First-principles data

* amorphous indium gallium zinc oxide with an atomic ratio of In:Ga:Zn = 2:3:1, Ga atom (bonded to 4 O; 2.50 Å from the defect) at interstitial H (charge -1; as a hydroxyl; nearest metals Ga at 2.5 Å, In at 2.5 Å, Ga at 2.6 Å, Ga at 3.0 Å and Ga at 3.0 Å): r2SCAN meta-GGA (remark: not checked against measurements; a learned potential made the glass; it may ionize in a larger cell; metals trap two of the electrons, and in HSE06 such forms are almost never as stable as charge +1; without the cell's charged background, about 0.2 eV higher per unit of positive charge; with the core hole its sign may differ) Ga 1s BE shift (initial state only) vs. mean Ga BE of the defect-free film 0.03 eV, Ga 1s BE shift (initial state only, same atom, defective minus pristine) 0.15 eV
* InGaZnO₄ in the amorphous phase, Ga atom (bonded to 4 O; 3.92 Å from the defect) at interstitial H (charge -1; as a hydroxyl; nearest metals Ga at 2.4 Å, Ga at 2.6 Å, Zn at 2.9 Å, In at 2.9 Å and Zn at 3.0 Å): r2SCAN meta-GGA (remark: not checked against measurements; a learned potential made the glass; it may ionize in a larger cell; metals trap two of the electrons, and in HSE06 such forms are almost never as stable as charge +1; includes a lasting rearrangement of the glass; without the cell's charged background, about 0.2 eV higher per unit of positive charge; with the core hole its sign may differ) Ga 1s BE shift (initial state only) vs. mean Ga BE of the defect-free film 0.08 eV, Ga 1s BE shift (initial state only, same atom, defective minus pristine) 0.01 eV